Calculations on a (1 1 0)-oriented surface of Sc2RuNi [No. 123] (6.7 Å slab) with DFT-r2SCAN yield a work function φ of 4.0 eV.